Computed values

[rev-vdW-DF2] bond scission step AlCl3* → AlCl2* + Cl* on the Al/Sc-terminated (111) facet of Al3Sc at an initial coverage of 5.2 I* per nm², simulation cell of 1.16 nm² in the surface plane (remark: the saddle has no imaginary mode on a rigid slab; the layer rearranges into a higher form than its reference, and a lower one may exist): Al-Cl separation at the saddle point for the dissociating bond = 3.13 Å, transition-state net Bader charge of the adsorbate = -0.89 e, zero-point energy correction to the forward activation energy = -0.02 eV
[rev-vdW-DF2] reaction Al(dmap)Cl* → Al(dmap)* + Cl* on Al/Cu-terminated η2-CuAl(001) (axes b < c < a), dmap: 1-dimethylamino-2-propoxide (remark: the saddle has no imaginary mode on a rigid slab): Al-Cl separation at the saddle point for the dissociating bond = 3.42 Å, zero-point energy correction to the forward activation energy = 0.00 eV